[DFT (r2SCAN)] Fe2Rh3Ir5 (space group #12): iron 3d density of states at the Fermi energy per eV per iron atom = 0.58, rhodium 4d density of states at the Fermi energy per eV per rhodium atom = 0.85, iridium 5d density of states at the Fermi energy per eV per iridium atom = 0.78
[DFT (r2SCAN)] YCuAl2 (space group R-3m): yttrium 4d density of states at the Fermi energy per eV per yttrium atom = 1.09, copper 3d density of states at the Fermi energy per eV per copper atom = 0.12, aluminum 3p density of states at the Fermi energy per eV per aluminum atom = 0.32
[DFT (r2SCAN)] LaGa6 (space group P4/nbm): lanthanum 5d density of states at the Fermi energy per eV per lanthanum atom = 0.31, lanthanum 4f density of states at the Fermi energy per eV per lanthanum atom = 0.071, gallium 4s density of states at the Fermi energy per eV per gallium atom = 0.031, gallium 4p density of states at the Fermi energy per eV per gallium atom = 0.097
[r2SCAN+rVV10] TlNiNpSe3 (space group P21/m): thallium 6s density of states at the Fermi energy per eV per thallium atom = 0.007, thallium 6p density of states at the Fermi energy per eV per thallium atom = 0.024, nickel 3d density of states at the Fermi energy per eV per nickel atom = 0.55, neptunium 6d density of states at the Fermi energy per eV per neptunium atom = 0.069, neptunium 5f density of states at the Fermi energy per eV per neptunium atom = 0.72, selenium 4p density of states at the Fermi energy per eV per selenium atom = 0.14